Simulation summary

α-Al2O3 [R-3c], Mn on Al's site, charge 0, spin 2, about C1 symmetry, nucleus: O with 3 Al at 1.83 to 1.95 Å and 1 Mn at 1.97 Å, 1.97 Å from the atom with the most spin by PBEsol on HSE06 geometries -> Fermi contact hyperfine coupling a_iso of ¹⁷O -10.3 MHz, anisotropic ¹⁷O hyperfine coupling constant b (A∥ = a + 2b) -1.34 MHz, ¹⁷O C_Q 2.08 MHz, integrated spin magnetization in the atom's Voronoi volume 0.093 electrons
Ho-doped polar orthorhombic Hf0.5Zr0.5O2 (Pca2₁) with Ho on 12.5% of cation sites and charge-compensating vacancies on 3.12% of O sites, mechanically free, single Hf14Zr14Ho4O62 SQS, monodomain, long axis as 1, polarization as 3, sign of P taken from the fluorite reference by r2SCAN+rVV10 (remark: functionals disagree widely) -> electronic (clamped-ion) part of the piezoelectric coefficient e33 0.50 C/m², internal-strain part of the piezoelectric stress constant e33 -1.24 C/m²
perovskite BaTiO3 with 6 Ca for Ba and 6 Hf for Ti in 8 formula units, one quasi-random cell, stress-free, space group Cc by LDA (remark: not checked against measurements) -> calculated VBM–CBM gap 3.21 eV
alpha-GeSe [Pnma], Sc on Ge's site by r2SCAN+rVV10 with HSE06 band edges (remark: this method missed its lab check on levels) -> ZPL for capture of a valence-band hole (initial charge state -1) 1.11 eV, Franck–Condon shift for hole capture at charge -1 0.56 eV, mean phonon energy of the q → q + 1 hole-capture transition with q = -1 15 meV, S (Huang–Rhys, lower bound) for h⁺ capture at q = -1 37.3, classical barrier for nonradiative hole capture in charge state -1 0.13 eV, PL band width W(300 K) for hole capture by the -1 state 0.41 eV
wurtzite Al0.67Sc0.33N(0001) capacitor with short-circuited Mo(110) electrodes, 8 cation planes thick, ordered alloy with zigzag chains of the rarer cation, bcc Mo strained to fit the film, single domain, with In in place of all the outermost cations at its top interface, polarized away from the top interface by r2SCAN+rVV10 (remark: not checked against measurements) -> bulk ⟨Δz⟩ (mean out-of-plane polar cation–anion offset) 0.50 Å
O interstitial close to the Si(111)/SiO2 interface, 0.5 Å into the Si from interface 2, bonded to 2 Si when charged 0 and to 2 Si when charged -2, Fermi level set to the Si valence-band maximum, relative to O2 molecules by HISS (remark: one site in one model; its depth differs with its charge; not checked against measurements) -> defect formation energy E_f for q = -2 2.63 eV
single W adatom on a coherently strained Ag bilayer on a substrate of Pt(111) by PBEsol (remark: not checked against measurements; the added element's arrangement is assumed) -> hopping barrier along the easiest diffusion direction 0.026 eV
α-quartz silicon(IV) oxide [#154], P_Si–Zr_Si pair, charge 0, spin 1/2, about C1 symmetry, nucleus: O with 1 P at 1.60 Å and 1 Si at 1.63 Å, 1.6 Å from the atom with the most spin by HSE06 (remark: this charge is never the stable one) -> Fermi contact hyperfine coupling a_iso of ¹⁷O -40.2 MHz, anisotropic ¹⁷O hyperfine coupling constant b (A∥ = a + 2b) -5.54 MHz, ¹⁷O C_Q -7.28 MHz, quadrupolar asymmetry parameter η_Q 0.14, integrated spin magnetization in the atom's Voronoi volume 0.035 electrons, net s-electron spin within the atom's projector augmented-wave sphere 0.004 electrons